Compound; Case; Theory; Remark; Result
amorphous HfO2 with 6.7 OH/nm²; "reaction OctSH → C8H17S* + H* (by S-H scission; OctSH = 1-octanethiol), lateral cell area 2.39 nm², under 10 Pa of gas"; transition-state theory on optB88-vdW//r2SCAN+rVV10; "r2SCAN+rVV10 missed its lab check on sticking probabilities; one patch of a glass that a learned potential made; with estimated vibrations"; log10 of the surface reaction rate constant relative to the adsorbed state, k in s⁻¹, T = 250 °C 8.8
methylated amorphous SiO2 (a model of SiOCH), with 2.8 Si-CH3 and 1.4 OH per nm², carrying the product of O-H* + Mo(MeCp)(CO)2(NO) → O-Mo(CO)2(NO)* + MeCpH; H2 adsorbed, 1.45 nm² cell; r2SCAN+rVV10; "one patch of a glass that a learned potential made; the slab may have a lower form"; "d(H_ads–Mo_surf), shortest 2.25 Å; Bader net charge of the adsorbate 0.02 e"
Ru (10-10), bare; "reaction Ru(EtCp)2 → C14H17Ru* + H* (by C-H scission; Ru(EtCp)2 = bis(ethylcyclopentadienyl)ruthenium), supercell area of 0.92 nm²"; RPBE//r2SCAN+rVV10; "not checked against measurements; its electronic state is in doubt; r2SCAN+rVV10's magnetism here may be an artefact"; reaction energy with the products still adsorbed, referenced to the separated reactants -0.52 eV
clean (100) surface of TiN; "reaction Ru(EtCp)(NC4H4) → C11H12NRu* + H* (by C-H scission, on the surface's metal atoms; Ru(EtCp)(NC4H4) = (ethylcyclopentadienyl)(pyrrolyl)ruthenium) at a full inhibitor layer of aniline (bound by aniline → C6H6N* + ½ H2; 4.5 per nm²), supercell area of 1.78 nm²"; optB88-vdW//r2SCAN+rVV10; "not checked against measurements; from a constrained structure, not a true saddle; its electronic state is in doubt; the inhibitors move aside, over an unknown barrier"; activation energy from the adsorbed state 4.81 eV
Cu (111), bare; "reaction HfCp(NMe2)3 → Hf(C5H5)(NMe2)2* + NMe2* (HfCp(NMe2)3 = (cyclopentadienyl)tris(dimethylamido)hafnium) at a full inhibitor layer of butyltrihydroxysilane (bound by Si(nBu)(OH)3 → SiC4H11O3* + ½ H2; 5.4 per nm²), lateral cell area 1.48 nm², under 10 Pa of gas"; transition-state theory on r2SCAN+rVV10; "not checked against measurements; a surface atom is drawn up, over an unknown barrier; from a constrained structure, not a true saddle; its electronic state is in doubt; the final products' energy is unknown; the reference layer relaxed to a lower form; with estimated vibrations"; "log10 of net reaction events per site per second at 150 °C, disregarding competing reactions -43.5; log10 of net reaction events per site per second at 250 °C, disregarding competing reactions -36.2; log10 of net reaction events per site per second at 350 °C, disregarding competing reactions -31.3"
W (110), bare; "reaction [C4H9S]* + Hf(NMe2)4 → NMe2* + [C4H9S]Hf(NMe2)3 (Hf(NMe2)4 = tetrakis(dimethylamido)hafnium) at a full inhibitor layer of butanethiol (bound by BuSH → C4H9S* + ½ H2; 6.1 per nm²), less one molecule per cell,, lateral cell area 1.48 nm², under 10 Pa of gas"; transition-state theory on r2SCAN+rVV10; "not checked against measurements; from a constrained structure, not a true saddle; the final products' energy is unknown; the reference layer relaxed to a lower form; with estimated vibrations"; "log10 of net reaction events per site per second at 150 °C, disregarding competing reactions -60.1; log10 of net reaction events per site per second at 250 °C, disregarding competing reactions -49.9; log10 of net reaction events per site per second at 350 °C, disregarding competing reactions -43.0"
a-Si3N4 slab terminated by NH2 (4.3 nm⁻²) and NH (4.3 nm⁻²); "reaction [C8H17O3P]H* + HfCp(NMe2)3 → [C8H17O3P]Hf(C5H5)(NMe2)2* + HNMe2 (HfCp(NMe2)3 = (cyclopentadienyl)tris(dimethylamido)hafnium) at a full inhibitor layer of octylphosphonic acid (bound by OctPO3H2 + NH2* → PC8H18O3* + NH3; 4.3 per nm²), lateral cell area 1.16 nm², under 10 Pa of gas"; transition-state theory on rev-vdW-DF2//r2SCAN+rVV10; "not checked against measurements; from a constrained structure, not a true saddle; its edge-sharing tetrahedra may be unusually reactive; one patch of a glass that a learned potential made; the final products' energy is unknown; the slab has a lower form; with estimated vibrations"; "log10 of net reaction events per site per second at 150 °C, disregarding competing reactions -69.6; log10 of net reaction events per site per second at 250 °C, disregarding competing reactions -57.1; log10 of net reaction events per site per second at 350 °C, disregarding competing reactions -48.6"